Computed values

We ran r²SCAN on the B-C pair (B_Si–Cᵢ) in diamond cubic Si (Fd-3m, cubic) (charge 0, C2v symmetry, local vibrational mode: the 2nd highest of 4) and found that its harmonic frequency is 796 cm^-1, its harmonic wavenumber for a supercell of 64 lattice sites with single-k-point sampling is 805 cm^-1 and its harmonic frequency with ¹³C substituted for ¹²C at the defect C atom is 771 cm^-1.
We ran r2SCAN+rVV10 on the band of the Si-O stretch of OH bonded to Si (mixed with the bend of OH bonded to Si; the higher in wavenumber of 2 such; one mode per cell) at the reacting site before the step O-H* + O-SiH3* → (O)2SiH2* + H2 (earlier: SiH3(NiPr2) binds at O-H and loses NiPr2 as HNiPr2) on amorphous SiO₂ with 4.1 OH/nm² (1.5 nm² supercell) (remark: such values missed their lab check in r2SCAN+rVV10; one small patch, and a learned potential made the glass) and found that its harmonic vibrational frequency is 987 cm^-1.
We ran HSE06 at r2SCAN's lattice on the C-vacancy pair (C_Al–Va_O) in α-Al₂O₃ (R-3c, rhombohedral) (charge +1, C1 symmetry, local vibrational mode: the highest of 2, mainly a stretch of O-C) (remark: its lab check passed, but had no case like this) and found that its harmonic frequency is 1212 cm^-1.
We ran HSE06 at r2SCAN's lattice on Hf on Si's site next to Mg on Si's site in beta-Si3N4 (P63/m) (charge -2, C1 but nearly Cs symmetry, local vibrational mode: the highest of 4, mostly of atoms other than the defect's Mg) and found that its harmonic frequency is 1225 cm^-1.
We ran r²SCAN on the Si-Zr pair (Si_Hf–Zr_Hf) in monoclinic HfO₂ (charge 0, C1 symmetry, local vibrational mode: the 2nd highest of 2, mainly a stretch of O-Si) (remark: its lab check passed, but had no case like this; the structure may be metastable in r2SCAN; may lie within the host's longitudinal optical band) and found that its harmonic frequency is 862 cm^-1, its ω_harm (defect ²⁸Si → ³⁰Si) is 855 cm^-1 and its ω_harm (¹⁶O→¹⁸O, one O at 1.66 Å from defect Si) is 836 cm^-1.